First-principles data

Within DFT (PBE), the (110) IrWO5 surface in Amm2 (6.8 Å film) is found to have a surface energy of 1.0 J/m².

Within DFT (PBEsol), the (0001) surface of β-Sn3N4 in P63/m (3.4 Å film) is found to have a surface energy of 0.9 J/m².

Within PET-MAD-S 1.6+D3(BJ) (machine-learned potential), the (010) MgCd3O4 surface in Amm2 (4.3 Å film) is found to have a surface energy of 2.5 J/m².

The (001) face of reidite (zirconium silicate) in I4_1/a (5.3 Å film) was studied in PET-OMAD-S+D3(BJ) (machine-learned potential), where its surface energy equals 1.4 J/m².

the (100) InCu3O2 surface in P2 (4.5 Å film) was studied in DFT-LDA (remark: doubtful: it includes the strain energy of another functional's geometry), where its surface energy equals 0.7 J/m².

Within PBEsol+U, the (100) face of sodium cuprate(III) in C2/m (11.5 Å film) (remark: doubtful: it includes the strain energy of another functional's geometry) is found to have a surface energy of 0.3 J/m².

Within DFT (r2SCAN), the (110) surface of zinc-blende InP in F-43m (4.2 Å film) is found to have a surface energy of 0.6 J/m². Experiment gives the (110) surface of InP (F-43m) a surface energy of 0.86 J/m² ((110) face, fracture surface energy).

Within SCAN, the (110) zinc-blende aluminum nitride surface (9.3 Å film) (remark: doubtful: it includes the strain energy of another functional's geometry) is found to have a surface energy of 2.5 J/m².

the (11-20) CuInSSe surface in R3m (8.0 Å film) was studied in PET-OMAD-S (machine-learned potential), where its surface energy equals 0.3 J/m².

the (110) LiTiO2 surface in P4/mmm (4.2 Å film) was studied in DFT (PBEsol), where its surface energy equals 0.9 J/m².

Within DFT (PBE), the (001) Zr3VO8 surface in Immm (3.4 Å film) is found to have a surface energy of 1.5 J/m².

the (101) CoNiSi4 surface in P4/mmm (6.2 Å film) was studied in BLYP (remark: doubtful: it includes the strain energy of another functional's geometry), where its surface energy equals 0.8 J/m².

Within DFT (PBE), the (11-20) surface of AlCo in P-6m2 (5.4 Å film) (remark: doubtful: it includes the strain energy of another functional's geometry) is found to have a surface energy of 2.2 J/m².

Within DFT (PBE), the (11-20) AlGaN2 surface in P3m1 (6.3 Å film) (remark: doubtful: it includes the strain energy of another functional's geometry) is found to have a surface energy of 2.0 J/m².

The (010) surface of InSe in Pnnm (11.1 Å film) was studied in PBE+D3(BJ) (remark: doubtful: it includes the strain energy of another functional's geometry), where its surface energy equals 0.7 J/m².

Within DFT (PBE), the (110) fcc cobalt surface (6.2 Å film) is found to have a surface energy of 2.5 J/m². When Co (Fm-3m) is measured, the mean surface energy is 1.95 J/m² (solid-vapour, near melting point).